α-PbO$_{2}$-type (TiO$_{2}$)_8 cell with 3 Ti → Zr, single SQS, relaxed to zero stress
functional: PBEsol
remark: the same calculation in r2SCAN+rVV10 missed its lab check; these methods wrongly put other TiO2 phases below rutile; the α-PbO2-type cell's phonons weren't tested
total energy referenced to the rutile polymorph: -42.8 meV per formula unit

brookite TiO$_{2}$ with 1 Ti replaced by Si in a cell of 16 formula units, fully relaxed
functional: HSE06 on r²SCAN+rVV10 geometries
remark: the same calculation in r2SCAN+rVV10 missed its lab check; these methods wrongly put other TiO2 phases below rutile; the brookite cell's phonons weren't tested
total energy referenced to the rutile polymorph: -33.6 meV per formula unit

brookite TiO2 with 2 Y for Ti and 1 O vacancy in 16 formula units, lowest arrangement found, stress-free
functional: PBEsol
remark: the same calculation in r2SCAN+rVV10 missed its lab check; the rutile cell is partly reconstructed; the rutile cell can't hold a distortion that may lower it; the brookite cell is partly reconstructed; these methods wrongly put other TiO2 phases below rutile; the brookite cell's phonons weren't tested
total energy referenced to the rutile polymorph: -51.1 meV per formula unit

brookite TiO2 with 1 Zn for Ti and 1 O vacancy in 16 formula units, lowest arrangement found, stress-free
functional: r²SCAN+rVV10
remark: this method missed its lab check; these methods wrongly put other TiO2 phases below rutile; the brookite cell's phonons weren't tested
total energy referenced to the rutile polymorph: -6.4 meV per formula unit

anatase polymorph of TiO$_{2}$ with 1 Sc and 1 Ta incorporated substitutionally at Ti sites for every 16 formula units, minimum-energy configuration among those examined, at zero applied stress
functional: r²SCAN+rVV10
remark: this method missed its lab check; these methods wrongly put other TiO2 phases below rutile
total energy referenced to the rutile polymorph: 4.0 meV per formula unit

brookite-phase TiO$_{2}$ with 2 gadolinium substituted for titanium and 1 oxygen vacancy for every 16 formula units, minimum-energy configuration among those examined, at zero applied stress
functional: LDA
remark: the same calculation in r2SCAN+rVV10 missed its lab check; the rutile cell is partly reconstructed; the rutile cell can't hold a distortion that may lower it; the brookite cell is partly reconstructed; these methods wrongly put other TiO2 phases below rutile; the brookite cell's phonons weren't tested
total energy referenced to the rutile polymorph: -41.0 meV per formula unit

brookite TiO2 with 2 Lu for Ti and 1 O vacancy in 16 formula units, lowest arrangement found, stress-free
functional: PBEsol
remark: the same calculation in r2SCAN+rVV10 missed its lab check; the rutile cell can't hold a distortion that may lower it; these methods wrongly put other TiO2 phases below rutile; the brookite cell's phonons weren't tested
total energy referenced to the rutile polymorph: -42.0 meV per formula unit

anatase TiO2 with 2 Lu for Ti and 1 O vacancy in 12 formula units, lowest arrangement found, stress-free
functional: r²SCAN+rVV10
remark: this method missed its lab check; the rutile cell can't hold a distortion that may lower it; these methods wrongly put other TiO2 phases below rutile
total energy referenced to the rutile polymorph: -15.2 meV per formula unit